Calculated properties

breaking of the Si–N bond of Si(OH)₂-NH by a water molecule with the aid of H₃PO₄ in aqueous medium (silicon nitride modeled as the ring cluster Si(OH)₂NH(SiH₂NH)₃), 3 extra explicit H2O, [etchant] = 1 M, associative pathway | LC-ωPBE-D3(BJ)/SMD//B3LYP-D4 (remark: this method missed its lab check) | ΔGRC relative to isolated reactants (T = 25 °C): 20.9 kJ mol⁻¹ | relative Gibbs energy of TS1 (Si-O formation, 25 °C, separated reactants taken as zero): 47.6 kJ mol⁻¹ | free energy of intermediate 1 (adduct) at 25 °C with respect to the separated reactants: 32.9 kJ mol⁻¹ | relative free energy of the second transition structure (H transfer) at 25 °C, with the sum of the isolated reactants set to zero: 45.5 kJ mol⁻¹ | relative Gibbs energy of the adduct INT2 (25 °C, separated reactants as zero): 28.9 kJ mol⁻¹ | free energy of the third transition state (Si-N bond breaking) with respect to the isolated reactants at 25 °C: 40.2 kJ mol⁻¹
aqueous-phase HF attack that cleaves the Ti–O bond of the Ti-silicate model cluster Ti(OH)₃-OSi(OH)₃, explicit solvation by 3 further H2O, 1 mol dm⁻³ etchant, mechanism in which the metal first coordinates the new ligand | PBE0-D3(BJ)/SMD//B3LYP-D4 (remark: this method missed its lab check; includes the metal's uptake of water; the metal may hold too few waters; forms with a further bridge, which can be much lower, were left out) | ΔGRC relative to isolated reactants (T = 25 °C): 3.9 kJ mol⁻¹ | G(TS1) − G(separated reactants) for Ti–F bond formation with H transfer at 25 °C: 12.7 kJ mol⁻¹ | relative Gibbs energy of intermediate 1 (bond intact, new group other than H2O on the metal center, 25 °C, separated reactants = 0): -28.6 kJ mol⁻¹ | relative free energy of the second transition structure (H transfer) at 25 °C, with the sum of the isolated reactants set to zero: 3.9 kJ mol⁻¹ | G_rel of intermediate 2 after coordination of a new non-water ligand to the metal and before bond cleavage (25 °C, reference: separated reactants): 1.6 kJ mol⁻¹ | free energy of the third transition state (Ti-O bond breaking) with respect to the isolated reactants at 25 °C: 4.0 kJ mol⁻¹
Si-O bond breaking by HF(aq) plus H₃O⁺(aq) in SiO₂ modeled as a Si(OH)₃-OSi(OH)F₂ cluster, 3 more waters included explicitly, 1 mol dm⁻³ etchant with its components already associated, proceeds associatively | r²SCAN-D4/SMD//B3LYP-D4 (remark: this method missed its lab check) | ΔGRC relative to isolated reactants (T = 25 °C): 17.7 kJ mol⁻¹ | relative Gibbs free energy of TS1 (Si-F bond forming and 2 H transfers, 25 °C, separated reactants set to zero): 53.0 kJ mol⁻¹ | free energy of intermediate 1 (adduct) at 25 °C with respect to the separated reactants: 12.2 kJ mol⁻¹ | relative Gibbs energy of the adduct INT2 (25 °C, separated reactants as zero): 22.1 kJ mol⁻¹ | ΔG(TS3, Si–O cleavage + H transfer) vs. separated reactants at 25 °C: 34.4 kJ mol⁻¹ | G(product complex) − G(separated reactants) at 25 °C: 2.3 kJ mol⁻¹
aqueous reaction of water with the AlSb model cluster Al(OH)₂(H₂O)-SbH₂ that breaks the Al–Sb bond, neat H₂O, hydrolytic route, 3 added explicit H₂O | r²SCAN-D4/SMD//B3LYP-D4 (remark: this method missed its lab check; includes the metal's uptake of water; the metal may hold too few waters) | ΔGRC relative to isolated reactants (T = 25 °C): -21.1 kJ mol⁻¹ | Gibbs energy of the first transition state relative to the separated reactants (Al-Sb breaks, 25 °C): 0.8 kJ/mol | Gibbs energy of the intermediate relative to the separated reactants (with the bond broken and no new group other than water on the metal, 25 °C): -12.4 kJ/mol | relative free energy of the second transition structure (H transfer) at 25 °C, with the sum of the isolated reactants set to zero: -16.2 kJ mol⁻¹ | G(product complex) − G(separated reactants) at 25 °C: -85.2 kJ mol⁻¹
the aqueous cleavage of the Si-O bond of Si(OSiH3)3-OH (a cluster model of SiO2) by HF2⁻ with NH4⁺, 3 further explicit waters, etchant at 1 mol/L, its parts already together, associative path | PBE0-D3(BJ)/SMD//B3LYP-D4 (remark: this method missed its lab check) | ΔGRC relative to isolated reactants (T = 25 °C): 21.8 kJ mol⁻¹ | relative Gibbs energy of TS1 (Si-F formation, 25 °C, separated reactants taken as zero): 54.1 kJ mol⁻¹ | free energy of intermediate 1 (adduct) at 25 °C with respect to the separated reactants: 41.3 kJ mol⁻¹ | relative free energy of the second transition structure (H transfer) at 25 °C, with the sum of the isolated reactants set to zero: 49.4 kJ mol⁻¹ | relative Gibbs energy of the adduct INT2 (25 °C, separated reactants as zero): 37.5 kJ mol⁻¹ | free energy of the third transition state (Si-O bond breaking) with respect to the isolated reactants at 25 °C: 55.5 kJ mol⁻¹
Ge-H oxidation of the Ge model cluster Ge(GeH₃)F₂-H by HO₂⁻(aq), 3 extra explicit H2O, [etchant] = 1 M, multistep oxidation pathway | r²SCAN-D4/SMD//B3LYP-D4 (remark: this method missed its lab check) | ΔGRC relative to isolated reactants (T = 25 °C): 19.2 kJ mol⁻¹ | Gibbs free energy change for forming the intermediate adduct from the separated reactants at 25 °C: -32.2 kJ mol⁻¹ | TS2 free energy relative to the sum of the isolated reactants (H-O forms as Ge-H and O-O break with H transfer, T = 25 °C): 33.0 kJ mol⁻¹ | G(product complex) − G(separated reactants) at 25 °C: -428.3 kJ mol⁻¹
neutral aqueous hydrolysis of Si(SiH₃)(OH)₂-H (a molecular model of silicon) at the Si–H bond, 3 additional explicit water molecules, pure water, associative mechanism | LC-ωPBE-D3(BJ)/SMD//B3LYP-D4 (remark: this method missed its lab check) | ΔGRC relative to isolated reactants (T = 25 °C): 11.0 kJ mol⁻¹ | Gibbs free energy change for forming the intermediate adduct from the separated reactants at 25 °C: 93.5 kJ mol⁻¹ | free energy of the second transition state (Si–H bond breaking and hydrogen transfer) with respect to the isolated reactants at 25 °C: 97.6 kJ mol⁻¹ | G(product complex) − G(separated reactants) at 25 °C: -67.7 kJ mol⁻¹
aqueous Si(CH₃)(NH₂)₂-NHSiH₃ + F⁻ reaction (Si–N cleavage, SiCN cluster model), 3 extra explicit H2O, [etchant] = 1 M, associative pathway | PBE0-D3(BJ)/SMD//B3LYP-D4 (remark: this method missed its lab check) | ΔGRC relative to isolated reactants (T = 25 °C): 19.2 kJ mol⁻¹ | relative Gibbs energy of TS1 (Si-F formation, 25 °C, separated reactants taken as zero): 71.1 kJ mol⁻¹ | free energy of intermediate 1 (adduct) at 25 °C with respect to the separated reactants: 58.8 kJ mol⁻¹ | relative free energy of the second transition structure (H transfer) at 25 °C, with the sum of the isolated reactants set to zero: 84.0 kJ mol⁻¹ | relative Gibbs energy of the adduct INT2 (25 °C, separated reactants as zero): 80.3 kJ mol⁻¹ | G(product complex) − G(separated reactants) at 25 °C: 53.3 kJ mol⁻¹
aqueous-phase rupture of the Si–O linkage in Si(OH)₃-OGe(OH)₃, a cluster mimicking the oxide on SiGe, by the OH⁻ anion, 3 extra explicit H2O, [etchant] = 1 M, associative pathway | ωB97M-V/SMD//B3LYP-D4 (remark: this method missed its lab check) | ΔGRC relative to isolated reactants (T = 25 °C): -25.6 kJ mol⁻¹ | G(TS1) − G(separated reactants) for Si–O bond formation with H transfer at 25 °C: 22.7 kJ mol⁻¹ | Gibbs free energy change for forming the intermediate adduct from the separated reactants at 25 °C: -8.5 kJ mol⁻¹ | Gibbs energy at 25 °C of the second transition state, where the silicon–oxygen bond breaks, referenced to infinitely separated reactants: 15.3 kJ mol⁻¹ | G(product complex) − G(separated reactants) at 25 °C: -19.3 kJ mol⁻¹
aqueous Ga(OH)₂(H₂O)-AsH₂ + HF₂⁻ reaction (Ga–As cleavage, GaAs cluster model), explicit solvation by 3 further H2O, 1 mol dm⁻³ etchant, mechanism in which the metal first coordinates the new ligand | PBE0-D3(BJ)/SMD//B3LYP-D4 (remark: this method missed its lab check; includes the metal's uptake of water; the metal may hold too few waters) | ΔGRC relative to isolated reactants (T = 25 °C): -9.2 kJ mol⁻¹ | relative Gibbs energy of TS1 (Ga-F formation, 25 °C, separated reactants taken as zero): 26.5 kJ mol⁻¹ | relative Gibbs energy of intermediate 1 (bond intact, new group other than H2O on the metal center, 25 °C, separated reactants = 0): -18.3 kJ mol⁻¹ | relative free energy of the second transition structure (H transfer) at 25 °C, with the sum of the isolated reactants set to zero: 38.0 kJ mol⁻¹ | G_rel of intermediate 2 after coordination of a new non-water ligand to the metal and before bond cleavage (25 °C, reference: separated reactants): 31.8 kJ mol⁻¹ | G(product complex) − G(separated reactants) at 25 °C: -19.0 kJ mol⁻¹
the aqueous cleavage of the Si-C bond of SiF3-CH3 (a cluster model of a low-k organosilicate) by HF2⁻, no further explicit waters, etchant at 1 mol/L, associative path | r²SCAN-D4/SMD//B3LYP-D4 (remark: this method missed its lab check; with so few waters the separated reactants lie too high, so the etchant seems too reactive) | ΔGRC relative to isolated reactants (T = 25 °C): 25.2 kJ mol⁻¹ | Gibbs free energy change for forming the intermediate adduct from the separated reactants at 25 °C: -8.0 kJ mol⁻¹ | Gibbs energy of the second transition state relative to the separated reactants (Si-F forms, Si-C breaks and H transfer, 25 °C): 90.2 kJ/mol | G(product complex) − G(separated reactants) at 25 °C: -135.2 kJ mol⁻¹
aqueous cleavage of the In-O bond of In(OH)2(H2O)-OSn(OH)3 (a cluster model of an oxide of In, Ga, Zn or Sn, such as IGZO or ITO) by OH⁻, extra explicit H2O: 3, etchant: 1 mol/L, reaction type: hydrolysis | PBE0-D3(BJ)/SMD//B3LYP-D4 (remark: this method missed its lab check; includes the metal's uptake of water; the metal may hold too few waters; forms with a further bridge, which can be much lower, were left out) | ΔGRC relative to isolated reactants (T = 25 °C): -106.1 kJ mol⁻¹ | ΔGTS relative to the free reactants for In–O bond scission at 25 °C: -70.1 kJ mol⁻¹ | G(product complex) − G(separated reactants) at 25 °C: -81.7 kJ mol⁻¹
aqueous In(OH)₂(H₂O)-SbH₂ + OH⁻ reaction (In–Sb cleavage, InSb cluster model), extra explicit H2O: 3, etchant: 1 mol/L, reaction type: hydrolysis | ωB97M-V/SMD//B3LYP-D4 (remark: this method missed its lab check; includes the metal's uptake of water; the metal may hold too few waters) | ΔGRC relative to isolated reactants (T = 25 °C): -33.8 kJ mol⁻¹ | Gibbs energy of the intermediate relative to the separated reactants (with the bond broken and no new group other than water on the metal, 25 °C): 57.6 kJ/mol | relative free energy of the second transition structure (H transfer) at 25 °C, with the sum of the isolated reactants set to zero: 90.3 kJ mol⁻¹ | G(product complex) − G(separated reactants) at 25 °C: 20.7 kJ mol⁻¹
aqueous cleavage of the Si-C bond of Si(OH)3-CH2OH (a cluster model of a low-k film, as made or after a plasma) by F⁻, 3 extra explicit H2O, [etchant] = 1 M, associative pathway | r²SCAN-D4/SMD//B3LYP-D4 (remark: this method missed its lab check) | ΔGRC relative to isolated reactants (T = 25 °C): 1.0 kJ mol⁻¹ | relative Gibbs energy of TS1 (Si-F formation, 25 °C, separated reactants taken as zero): 30.1 kJ mol⁻¹ | Gibbs free energy change for forming the intermediate adduct from the separated reactants at 25 °C: 18.6 kJ mol⁻¹ | ΔG‡(TS2) with respect to the separated reactants for Si–C scission with H transfer at 25 °C: 129.1 kJ mol⁻¹ | G(product complex) − G(separated reactants) at 25 °C: -101.5 kJ mol⁻¹
the aqueous oxidation of the Si-Si bond of SiF-Si under the dimer of a nine-atom cage cut from Si(100) and capped with H (a cluster model of silicon) by HO2⁻, 3 further explicit waters, etchant at 1 mol/L, multistep oxidation | PBE0-D3(BJ)/SMD//B3LYP-D4 (remark: this method missed its lab check) | ΔGRC relative to isolated reactants (T = 25 °C): 23.6 kJ mol⁻¹ | relative Gibbs energy of TS1 (Si-O formation, 25 °C, separated reactants taken as zero): 32.8 kJ mol⁻¹ | Gibbs free energy change for forming the intermediate adduct from the separated reactants at 25 °C: -16.4 kJ mol⁻¹ | ΔG(TS2) vs. separated reactants (Si–O forming, Si–Si and O–O breaking, 25 °C): -10.0 kJ mol⁻¹ | G(product complex) − G(separated reactants) at 25 °C: -507.2 kJ mol⁻¹
oxidation of the Ge–H bond in the Ge cluster model GeH(GeH₃)₂-H by H₂O₂ in aqueous solution, 6 additional explicit water molecules, 1 M etchant, single-step oxidation | PBE0-D3(BJ)/SMD//B3LYP-D4 (remark: this method missed its lab check) | ΔGRC relative to isolated reactants (T = 25 °C): 23.4 kJ mol⁻¹ | Gibbs energy of the transition state relative to the separated reactants (Ge-O forms, H-O forms, Ge-H breaks, O-O breaks and H transfer, 25 °C): 127.3 kJ/mol | G(product complex) − G(separated reactants) at 25 °C: -332.3 kJ mol⁻¹
Si-N bond breaking by acid hydrolysis (H₃O⁺ in water, Si3N4 cluster model Si(NH₂)₂F-NHSiH₃), no further explicit waters, etchant at 1 mol/L, associative path | PBE0-D3(BJ)/SMD//B3LYP-D4 (remark: this method missed its lab check; with so few waters the separated reactants lie too high, so the etchant seems too reactive) | ΔGRC relative to isolated reactants (T = 25 °C): -75.0 kJ mol⁻¹ | G(TS1) − G(separated reactants) for Si–O bond formation with H transfer at 25 °C: -15.9 kJ mol⁻¹ | free energy of intermediate 1 (adduct) at 25 °C with respect to the separated reactants: -139.9 kJ mol⁻¹ | relative free energy of the second transition structure (H transfer) at 25 °C, with the sum of the isolated reactants set to zero: -17.5 kJ mol⁻¹ | relative Gibbs energy of the adduct INT2 (25 °C, separated reactants as zero): -116.0 kJ mol⁻¹ | free energy of the third transition state (Si-N bond breaking) with respect to the isolated reactants at 25 °C: -86.5 kJ mol⁻¹
B-O bond-breaking step in the etching of borosilicate glass by aqueous HF + H₃O⁺ (cluster model B(OH)₂-OSi(OH)₃), 3 more waters included explicitly, 1 mol dm⁻³ etchant with its components already associated, proceeds associatively | PBE0-D3(BJ)/SMD//B3LYP-D4 (remark: this method missed its lab check) | ΔGRC relative to isolated reactants (T = 25 °C): 19.5 kJ mol⁻¹ | G(TS1) − G(separated reactants) for B–F bond formation with H transfer at 25 °C: 45.9 kJ mol⁻¹ | free energy of intermediate 1 (adduct) at 25 °C with respect to the separated reactants: 14.9 kJ mol⁻¹ | relative Gibbs energy of the adduct INT2 (25 °C, separated reactants as zero): 4.5 kJ mol⁻¹ | Gibbs free energy of the third transition state (B–O cleavage with 2 H transfers) relative to the separated reactants at 25 °C: 46.6 kJ mol⁻¹ | G(product complex) − G(separated reactants) at 25 °C: 24.3 kJ mol⁻¹
aqueous wet-etch step in which water breaks the Ge-H bond of the germanium model cluster Ge(GeH₃)₃-H, adduct-free direct route in pure H₂O, 3 explicit waters in addition to the reactants | r²SCAN-D4/SMD//B3LYP-D4 (remark: this method missed its lab check) | ΔGRC relative to isolated reactants (T = 25 °C): 18.6 kJ mol⁻¹ | G(TS) − ΣG(isolated reactants) at 25 °C for Ge–O formation and Ge–H scission with transfer of 4 H: 177.2 kJ mol⁻¹ | G(product complex) − G(separated reactants) at 25 °C: 16.3 kJ mol⁻¹
reaction in which HF, acting with the H₃O⁺ cation, splits the Y–O bond of Y(OH)₂(H₂O)–OSi(OH)₃ (a cluster model of yttrium silicate) in water, explicit solvation by 3 extra waters, 1 molar etchant in preassociated form, bond from metal to entering group formed first | ωB97M-V/C-PCM//B3LYP-D4 (remark: this method missed its lab check; includes the metal's uptake of water; the metal may hold too few waters; forms with a further bridge, which can be much lower, were left out) | ΔGRC relative to isolated reactants (T = 25 °C): -165.2 kJ mol⁻¹ | relative Gibbs energy of TS1 (Y-F formation, 25 °C, separated reactants taken as zero): -159.9 kJ mol⁻¹ | relative Gibbs energy of intermediate 1 (bond intact, new group other than H2O on the metal center, 25 °C, separated reactants = 0): -229.8 kJ mol⁻¹ | G_rel of intermediate 2 after coordination of a new non-water ligand to the metal and before bond cleavage (25 °C, reference: separated reactants): -157.1 kJ mol⁻¹ | G(product complex) − G(separated reactants) at 25 °C: -158.3 kJ mol⁻¹
Si-N bond breaking by HF(aq) plus H₃O⁺(aq) in SiCN modeled as a Si(CH₂SiH₃)(OH)₂-NHSiH₃ cluster, 3 more waters included explicitly, 1 mol dm⁻³ etchant with its components already associated, proceeds associatively | ωB97M-V/SMD//B3LYP-D4 (remark: this method missed its lab check) | ΔGRC relative to isolated reactants (T = 25 °C): 16.5 kJ mol⁻¹ | relative Gibbs energy of TS1 (Si-F formation, 25 °C, separated reactants taken as zero): 23.2 kJ mol⁻¹ | Gibbs free energy change for forming the intermediate adduct from the separated reactants at 25 °C: -11.6 kJ mol⁻¹ | Gibbs energy at 25 °C of the second transition state, where the silicon–nitrogen bond breaks, referenced to infinitely separated reactants: -7.0 kJ mol⁻¹ | G(product complex) − G(separated reactants) at 25 °C: -71.2 kJ mol⁻¹
aqueous-phase hydrolysis of the Si-O linkage by H₃O⁺ in the Si(OH)₃-OSi(OH)₃ cluster representing SiO₂, 1 further explicit water, etchant at 1 mol/L, associative path | ωB97M-V/SMD//B3LYP-D4 (remark: this method missed its lab check; with so few waters the separated reactants lie too high, so the etchant seems too reactive) | ΔGRC relative to isolated reactants (T = 25 °C): 22.7 kJ mol⁻¹ | Gibbs free energy change for forming the intermediate adduct from the separated reactants at 25 °C: 73.9 kJ mol⁻¹ | Gibbs energy of the Si–O cleavage/H-transfer transition state TS2 at 25 °C relative to the reactants at infinite separation: 83.0 kJ mol⁻¹ | G(product complex) − G(separated reactants) at 25 °C: 43.9 kJ mol⁻¹
wet-etch step in which H₃PO₄ in water breaks the Si-N bond of the SiCN cluster model Si(CH₂SiH₃)(OH)₂-NHSiH₃, 3 extra explicit H2O, [etchant] = 1 M, associative pathway | ωB97M-V/C-PCM//B3LYP-D4 (remark: this method missed its lab check) | ΔGRC relative to isolated reactants (T = 25 °C): 22.0 kJ mol⁻¹ | relative Gibbs energy of TS1 (Si-O formation, 25 °C, separated reactants taken as zero): 42.9 kJ mol⁻¹ | Gibbs free energy change for forming the intermediate adduct from the separated reactants at 25 °C: 13.5 kJ mol⁻¹ | Gibbs energy at 25 °C of the second transition state, where the silicon–nitrogen bond breaks, referenced to infinitely separated reactants: 14.0 kJ mol⁻¹ | G(product complex) − G(separated reactants) at 25 °C: -37.8 kJ mol⁻¹
the aqueous cleavage of the Si-Ge bond of SiH-Ge at a corner of a ten-atom cage cut from silicon and capped with H, as on a (111) face, with Si elsewhere (a cluster model of SiGe) by OH⁻, 3 further explicit waters, etchant at 1 mol/L, direct path with no adduct | ωB97M-V/SMD//B3LYP-D4 (remark: this method missed its lab check) | ΔGRC relative to isolated reactants (T = 25 °C): 30.4 kJ mol⁻¹ | free energy of activation for the first step (Si–O bond formation with Si–Ge bond scission and H transfer) measured from the separated reactants at 25 °C: 52.7 kJ mol⁻¹ | free energy at 25 °C of the bond-cleaved intermediate with a new group on the centre, relative to the isolated reactants: 5.1 kJ mol⁻¹ | relative free energy of the second transition structure (H transfer) at 25 °C, with the sum of the isolated reactants set to zero: 41.8 kJ mol⁻¹ | G(product complex) − G(separated reactants) at 25 °C: -36.0 kJ mol⁻¹
aqueous cleavage of the Si-H bond of Si(SiH3)3-H (a cluster model of silicon) by OH⁻ with N(CH3)4⁺, 3 more waters included explicitly, 1 mol dm⁻³ etchant with its components already associated, proceeds associatively | ωB97M-V/SMD//B3LYP-D4 (remark: this method missed its lab check) | ΔGRC relative to isolated reactants (T = 25 °C): 25.2 kJ mol⁻¹ | relative Gibbs energy of TS1 (Si-O formation, 25 °C, separated reactants taken as zero): 48.5 kJ mol⁻¹ | free energy of intermediate 1 (adduct) at 25 °C with respect to the separated reactants: 26.9 kJ mol⁻¹ | free energy of intermediate 2, with the bond cleaved and a new group on the centre, relative to the isolated reactants at 25 °C: 70.8 kJ mol⁻¹ | TS3 Gibbs energy vs. free reactants (2 H transfers, 25 °C): 74.9 kJ mol⁻¹ | G(product complex) − G(separated reactants) at 25 °C: -58.2 kJ mol⁻¹
aqueous cleavage of the Si-O bond of Si(OH)2F-OSiH3 (a cluster model of SiO2) by water (helped by acetic acid), 3 extra explicit H2O, [etchant] = 1 M, associative pathway | ωB97M-V/SMD//B3LYP-D4 (remark: this method missed its lab check) | ΔGRC relative to isolated reactants (T = 25 °C): 9.9 kJ mol⁻¹ | relative Gibbs energy of TS1 (Si-O formation, 25 °C, separated reactants taken as zero): 36.0 kJ mol⁻¹ | free energy of intermediate 1 (adduct) at 25 °C with respect to the separated reactants: 32.9 kJ mol⁻¹ | Gibbs free energy change from the isolated reactants to the second transition state (involving 2 H transfers) at 25 °C: 52.0 kJ mol⁻¹ | relative Gibbs energy of the adduct INT2 (25 °C, separated reactants as zero): 50.8 kJ mol⁻¹ | Gibbs free energy of the third intermediate (adduct) relative to the separated reactants at 25 °C: 51.8 kJ mol⁻¹
Ge–H bond rupture by F⁻(aq) in the Ge model cluster GeH(GeH₃)₂–H, 1 M etchant, +6 explicit H2O, direct reaction, no adduct formed | ωB97M-V/SMD//B3LYP-D4 (remark: this method missed its lab check) | ΔGRC relative to isolated reactants (T = 25 °C): 20.3 kJ mol⁻¹ | ΔG‡ vs. separated reactants (Ge–F formation, Ge–H cleavage, H transfer, 25 °C): 159.7 kJ mol⁻¹ | G(product complex) − G(separated reactants) at 25 °C: 43.6 kJ mol⁻¹
the aqueous cleavage of the Si-O bond of Si(OH)2F-OSi(OH)3 (a cluster model of SiO2) by HF2⁻, 3 further explicit waters, etchant at 1 mol/L, associative path | ωB97M-V/SMD//B3LYP-D4 (remark: this method missed its lab check) | ΔGRC relative to isolated reactants (T = 25 °C): -3.0 kJ mol⁻¹ | G(TS1) − G(separated reactants) for Si–F bond formation with H transfer at 25 °C: 18.1 kJ mol⁻¹ | free energy of intermediate 1 (adduct) at 25 °C with respect to the separated reactants: -4.1 kJ mol⁻¹ | relative Gibbs energy of the adduct INT2 (25 °C, separated reactants as zero): 20.5 kJ mol⁻¹ | free energy of the third transition state (Si-O bond breaking) with respect to the isolated reactants at 25 °C: 31.7 kJ mol⁻¹ | G(product complex) − G(separated reactants) at 25 °C: -17.0 kJ mol⁻¹
aqueous cleavage of the Si-O bond of Si(OH)-O at a corner of the prism Si6O9, on the edge between its two triangles, whose other corners bear H (a cluster model of SiO2) by OH⁻, 3 extra explicit H2O, [etchant] = 1 M, associative pathway | r²SCAN-D4/SMD//B3LYP-D4 (remark: this method missed its lab check) | ΔGRC relative to isolated reactants (T = 25 °C): -31.3 kJ mol⁻¹ | G(TS1) − G(separated reactants) for Si–O bond formation with H transfer at 25 °C: 34.2 kJ mol⁻¹ | Gibbs free energy change for forming the intermediate adduct from the separated reactants at 25 °C: -10.3 kJ mol⁻¹ | Gibbs energy at 25 °C of the second transition state, where the silicon–oxygen bond breaks, referenced to infinitely separated reactants: 23.3 kJ mol⁻¹ | G(product complex) − G(separated reactants) at 25 °C: -42.3 kJ mol⁻¹
wet-etch step in which HF in water breaks the Ge-Si bond of the SiGe cluster model GeH(OH)₂-SiH₃, 3 extra explicit H2O, [etchant] = 1 M, associative pathway | PBE0-D3(BJ)/SMD//B3LYP-D4 (remark: this method missed its lab check) | ΔGRC relative to isolated reactants (T = 25 °C): 12.7 kJ mol⁻¹ | free energy of intermediate 1 (adduct) at 25 °C with respect to the separated reactants: 56.9 kJ mol⁻¹ | Gibbs energy at 25 °C of the second transition state, where the germanium–silicon bond breaks, referenced to infinitely separated reactants: 150.9 kJ mol⁻¹ | free energy of intermediate 2, with the bond cleaved and a new group on the centre, relative to the isolated reactants at 25 °C: 144.1 kJ mol⁻¹ | G(product complex) − G(separated reactants) at 25 °C: -3.0 kJ mol⁻¹
Si–Si bond rupture in aqueous medium with HF₂⁻ as the etching species (silicon represented by the cluster Si(SiH₃)₂(OH)–SiH₃), no further explicit waters, etchant at 1 mol/L, associative path | r²SCAN-D4/SMD//B3LYP-D4 (remark: this method missed its lab check; with so few waters the separated reactants lie too high, so the etchant seems too reactive) | ΔGRC relative to isolated reactants (T = 25 °C): -1.3 kJ mol⁻¹ | G(TS1) − G(separated reactants) for Si–F bond formation with H transfer at 25 °C: 56.4 kJ mol⁻¹ | Gibbs free energy change for forming the intermediate adduct from the separated reactants at 25 °C: 21.1 kJ mol⁻¹ | second transition-state free energy at 25 °C for silicon–silicon bond cleavage with 2 hydrogen transfers, referenced to infinitely separated reactants: 63.1 kJ mol⁻¹ | G(product complex) − G(separated reactants) at 25 °C: -97.4 kJ mol⁻¹
aqueous cleavage of the Si-O bond of Si(OCH3)2(CH2OC(O)(CH2CH2CH3))-OCH3 by acid hydrolysis with H3O⁺, 3 extra explicit H2O, [etchant] = 1 M, associative pathway | r²SCAN-D4/SMD//B3LYP-D4 (remark: this method missed its lab check; probably too high, as the hydronium must stay beside the bond) | ΔGRC relative to isolated reactants (T = 25 °C): 14.9 kJ mol⁻¹ | G(TS1) − G(separated reactants) for Si–O bond formation with H transfer at 25 °C: 58.0 kJ mol⁻¹ | free energy of intermediate 1 (adduct) at 25 °C with respect to the separated reactants: 58.5 kJ mol⁻¹ | relative Gibbs energy of the adduct INT2 (25 °C, separated reactants as zero): 57.9 kJ mol⁻¹ | Gibbs energy of the Si–O cleavage/H-transfer transition state TS2 at 25 °C relative to the reactants at infinite separation: 64.9 kJ mol⁻¹ | G(product complex) − G(separated reactants) at 25 °C: 21.6 kJ mol⁻¹